Computed values

Crystal & Space group & Case & Functional & Remark & Result & expt. \\
\hline
ordered Sc$_{2}$Al$_{0.5}$In$_{0.5}$Si$_{2}$ & P4/m, no. 83 & strained +6.75% in shear between [110] and [001] & mBEEF & - & density of states within about 0.2 eV of the Fermi level 0.333 states/eV per atom; energy relative to the unstrained cell 23.02 meV/atom; shear stress 6.092 GPa & - \\
AuPd$_{2}$CuSn$_{2}$ & P3m1, no. 156 & -0.5% [1-100] uniaxial strain & DFT-r2SCAN & - & density of states within about 0.2 eV of the Fermi level 0.306 states/eV per atom; energy relative to the unstrained cell -1.717 meV/atom; uniaxial stress, positive in tension -1.887 GPa & - \\
Zr2ZnAl & P4/mmm & - & DFT (LDA) & - & density of states within about 0.2 eV of the Fermi level 0.797 states/eV per atom; mean Fermi velocity 3.446 10⁵ m/s; shear modulus (Hill average) 49.78 GPa; Young's modulus (Hill average) 131.3 GPa; elastic constant C11 149.0 GPa; elastic constant C12 111.7 GPa & - \\
InCoS$_{2}$ & R-3m, no. 166 & - & DFT (LDA) & - & density of states within about 0.2 eV of the Fermi level 0.529 states/eV per atom; mean Fermi velocity 3.528 10⁵ m/s; shear modulus (Hill average) 25.57 GPa; Young's modulus (Hill average) 69.22 GPa; elastic constant C11 131.7 GPa; elastic constant C12 74.41 GPa & - \\
PtPd2Au & P4/mmm & +3% biaxial strain in the (001) plane & rMS-RPBEl & - & density of states within about 0.2 eV of the Fermi level 1.361 states/eV per atom; mean Fermi velocity 2.869 10⁵ m/s; mean in-plane stress, positive in tension 3.373 GPa & - \\
UGe$_{3}$ & Pm-3m, no. 221 & - & DFT-HSE06 & - & density of states within about 0.2 eV of the Fermi level 0.642 states/eV per atom; mean Fermi velocity 4.540 10⁵ m/s; elastic constant C11 104.6 GPa; elastic constant C12 126.2 GPa; elastic constant C44 -5.64 GPa & - \\
La$_{6}$Al$_{2}$NO & Fm-3m, no. 225 & - & DFT-HSE06 & doubtful & density of states within about 0.2 eV of the Fermi level 0.362 states/eV per atom & - \\
tetrataenite (NiFe) & - & - & vdW-DF2 & - & density of states within about 0.2 eV of the Fermi level 0.694 states/eV per atom; mean Fermi velocity 4.539 10⁵ m/s; spin polarisation near the Fermi level -57.83 %; largest spin moment on one atom 2.795 μB & Fe0.5Ni0.5 (alloy, Fm-3m): ordered moment 2.6 μB (for Fe, neutron diffraction and magnetometry) \\
tistarite (titanium(III) oxide) & - & +3% [1-100] uniaxial strain & MS2 & - & density of states within about 0.2 eV of the Fermi level 0.266 states/eV per atom & - \\
Ag$_{3}$InSnBi & R3, no. 146 & strained +3% in shear between [0001] and [1-100] & DFT (LDA) & - & density of states within about 0.2 eV of the Fermi level 0.363 states/eV per atom & - \\
Sn$_{6}$SiC & P3m1, no. 156 & - & DFT-PBEsol & - & density of states within about 0.2 eV of the Fermi level 0.315 states/eV per atom & - \\
Cu3Au-type HfIr$_{3}$ & - & - & DFT (LDA) & - & density of states within about 0.2 eV of the Fermi level 0.674 states/eV per atom; mean Fermi velocity 5.220 10⁵ m/s; shear modulus (Hill average) 176.5 GPa; Young's modulus (Hill average) 448.1 GPa; elastic constant C11 475.7 GPa; elastic constant C12 247.8 GPa & - \\